Simulation summary

* tetragonal ordered AlP₀.₂Sb₀.₈ [I4̄], (100)-oriented surface, d_slab = 4.7 Å: HSE06 (remark: doubtful: so small a gap may close between the k-points) calculated band gap 0.1 eV
* tetragonal ordered HgS₀.₅Te₀.₅ [I4̄2d], (110)-oriented surface, d_slab = 4.4 Å: HSE06 electron affinity 3.7 eV
* Cu2ZnSiS4 [Pc], Bi substituting for Si, 1 in 4: PBEsol (remark: doubtful: the moment doesn't fit the electron count, so bands are partly filled on this k-mesh) net spin moment of the cell 0.773 μB, largest spin moment on one atom 0.081 μB
* rhombohedral InZnRhSr [R3m]: HISS density of states within about 0.4 eV of the Fermi level 0.429 states/eV per atom
* monoclinic ordered Cd₀.₃₇₅Hg₀.₆₂₅Te [Cm], neutral interstitial H (Hᵢ), 32-atom host supercell, chemical potentials taken from the elemental phases: r2SCAN+SOC (remark: doubtful: it includes the strain energy of another functional's geometry) formation energy 1.4 eV
* tetragonal Ca₃PBrCl₂ [P4/mmm]: PBEsol static dielectric constant 11
* Sr2YAg2 [P4/mbm], Cd substituting for Ag, 1 in 12: optPBE-vdW density of states within about 0.4 eV of the Fermi level 0.950 states/eV per atom
* trigonal Sn₂TiZr₂Se₁₀ [P3m1], substitutional Sb on the Sn site (SbSn) (site 1 of 2), substitution level 1/6: HSE06+D3(BJ) calculated widest gap near the Fermi level 0.253 eV, calculated gap between filled and empty levels 0.000 eV
* L12 Pt₃Zr [Pm3̄m], (111)-oriented surface, d_slab = 9.2 Å: HSE12 calculated band gap 0.0 eV
* InCuAu₃, (100)-oriented film, ~8 Å thick, indexed on the ordered crystal's axes: vdW-DF3-opt1 density of states within about 0.2 eV of the Fermi level 0.358 states/eV per atom
* monoclinic Ge₇C [Pm], substitutional Ga on the Ge site (GaGe) (site 3 of 7), substitution level 1/28: r²SCAN substitution energy -0.1 eV
* tetragonal Ru₂SrGe₂ [I4/mmm], substitutional As on the Ge site (AsGe), substitution level 1/10: HSE06 density of states within about 0.4 eV of the Fermi level 0.329 states/eV per atom
* trigonal HfSc₃C₂S₂ [P3m1], (112̄0)-oriented surface, d_slab = 8.5 Å: r²SCAN surface energy 2.0 J/m²
* monoclinic SnZrSr₂O₆ [P2₁/c]: SG4 mean electron effective mass 0.57 electron masses
* tetragonal Ga₂IrRuSr [I4̄m2], (100)-oriented surface, d_slab = 6.4 Å: r²SCAN work function 3.9 eV
* rhombohedral Sn₂CuAu [R3̄]: r²SCAN lattice constant a 7.372 Å, lattice constant c 15.91 Å
* Ga3AlSe4 [P3m1]: r²SCAN calculated widest gap near the Fermi level 1.322 eV, calculated gap between filled and empty levels 1.322 eV
* orthorhombic ordered Cd₀.₈₇₅Zn₀.₁₂₅S [Amm2]: HSE06 calculated widest gap near the Fermi level 2.192 eV, calculated gap between filled and empty levels 2.192 eV
* tetragonal Ti₂HfSi₂ [P4/mbm], (101)-oriented surface, d_slab = 7.5 Å: HSE06 work function 3.7 eV
* BaCo2S3 [Cmcm]: r²SCAN lattice constant a 8.820 Å, lattice constant b 11.32 Å, lattice constant c 5.223 Å
* trigonal ordered WVS₂.₅Se₁.₅ [P3m1], substitutional P on the S site (P_S) (site 1 of 5), 20% P-doped: r2SCAN+rVV10 density of states within about 0.4 eV of the Fermi level 0.257 states/eV per atom, spin polarisation near the Fermi level 7.44 %, net spin moment of the cell 1.195 μB, largest spin moment on one atom 1.039 μB
* Ti3B4 [C2/m], C substituting for B (3-fold site), 1 in 20: r²SCAN density of states within about 0.4 eV of the Fermi level 0.343 states/eV per atom
* orthorhombic PtIr₃Ca₂Si₄ [C222], substitutional Ga on the Si site (GaSi) (site 2 of 3), substitution level 1/12: r²SCAN density of states within about 0.4 eV of the Fermi level 0.444 states/eV per atom
* Ga₂AuPdCa, (100)-oriented film, thickness: approx. 8 Å, indexing: ordered cell, substitution: Cd for outermost Au: r²SCAN density of states within about 0.2 eV of the Fermi level 0.528 states/eV per atom